DFT results

B$_2$Bi$_2$O$_7$Zn (Pba2) by vdW-DF3-opt2 -> stiffness matrix element C33 172 GPa, stiffness matrix element C44 56.7 GPa, stiffness matrix element C66 45.6 GPa
CCsNS (Pnma) by r2SCAN+D3 -> stiffness matrix element C33 30.9 GPa, stiffness matrix element C44 2.9 GPa, stiffness matrix element C66 3.7 GPa
antifluorite GeMg$_2$ (Fm-3m) by optB88-vdW -> stiffness matrix element C33 112 GPa, stiffness matrix element C44 43.8 GPa, stiffness matrix element C66 43.8 GPa; vs lab value: C44 46.5 GPa
AlC$_3$Ta$_4$ (P6$_3$/mmc) by revPBE+D3 -> stiffness matrix element C33 405 GPa, stiffness matrix element C44 200 GPa, stiffness matrix element C66 154 GPa
LaO$_4$P (P2$_1$/c) by PBE+D3 -> stiffness matrix element C33 174 GPa, stiffness matrix element C44 45.2 GPa, stiffness matrix element C66 44.7 GPa
half-Heusler NiSnZr (F-43m) by RPBE -> stiffness matrix element C33 219 GPa, stiffness matrix element C44 64.4 GPa, stiffness matrix element C66 64.4 GPa
wurtzite BeO (P63mc) by BLYP -> stiffness matrix element C33 458 GPa, stiffness matrix element C44 141 GPa, stiffness matrix element C66 160 GPa; vs lab value: C33 492 GPa (bromellite), C44 153 GPa (bromellite), C66 163 GPa (single crystal)
Mg$_2$Pb (Fm-3m) by rVV10 -> stiffness matrix element C33 53.7 GPa, stiffness matrix element C44 23.6 GPa, stiffness matrix element C66 23.6 GPa; vs lab value: C44 30.9 GPa